Simulation summary

Task: estimate the hybrid DFT (HSE06) result for a (110)-oriented film of AlAs (slab thickness of about 14 Å).
Answer: electron affinity 4.2 eV

Q: What does rev-vdW-DF2 give for a freestanding sheet of SnGeS2 (Pmc21) (layer count 2)?
A: The mean nearest-neighbour (NN) spacing is 2.500 Å, the thickness excluding van der Waals radii is 8.213 Å and the average interlayer distance d is 5.426 Å.